Simulation summary

Formula; Space group; System; Functional; Remark; Computed band-gap energy [eV]
Au₈In₅Ni; Amm2; -; PBEsol+DMFT; -; 0.0
Al₃B₅PSb₇; Pmm2; uniaxially strained by -2.4% along [100], zero transverse strain; HSE06; -; 0.0
Ge₄MoTi₂V₄W; Cm; fixed Ti₂V₄MoWSi₄ cell; HISS+SOC; -; 0.0
Ni₅Pt₃; I4̄m2; -; HSE06; doubtful: the cell isn't fully relaxed; 0.0
ordered MoS₀.₅Se₁.₅; P3m1; +3% equibiaxial strain in (0001), other strain components zero; r2SCAN+D3(BJ); -; 0.4
Cd2Zn2STe3; R3m; -; HSE06; -; 0.9
C₂I₄O₂Pt₂; C2/c; -; evGW@r2SCAN; -; 3.9
BaO₉Sr₂Ti₃; P3̄m1; -; LDA; -; 1.7